First-principles data

HSE06+SOC predicts that BiAgSCl2 in Cmcm, no. 63 has an undoped Seebeck coefficient α at 900 K (scattering rate ∝ DOS) of -630 uV/K. HSE06+SOC predicts that CsGeTaS5 in P-1, no. 2 has an undoped Seebeck coefficient α at 900 K (scattering rate ∝ DOS) of -926 uV/K. r2SCAN+SOC predicts that CdSnAsP in Cc (remark: The undoped crystal's own electrons and holes change the coefficient by 10 μV/K or more up to 10¹⁸ per cm³ at 600 K and up to 10¹⁹ at 900 K, and the second set's often at heavier doping and lower temperature too. Those values, of which some even have their sign reversed, hang on the gap, and on giving electrons and holes the same relaxation time. r2SCAN usually makes a gap too narrow. HSE06 gives these bands a gap of 0.74 eV) has an undoped Seebeck coefficient α at room temperature (scattering rate ∝ DOS) of -629 uV/K, an undoped Seebeck coefficient α at 600 K (scattering rate ∝ DOS) of -298 uV/K and an undoped Seebeck coefficient α at 900 K (scattering rate ∝ DOS) of -187 uV/K. HSE06+SOC gives rock-salt lead monotelluride an undoped Seebeck coefficient α at room temperature (scattering rate ∝ DOS) of -132 uV/K, an undoped Seebeck coefficient α at 600 K (scattering rate ∝ DOS) of -133 uV/K and an undoped Seebeck coefficient α at 900 K (scattering rate ∝ DOS) of -113 uV/K.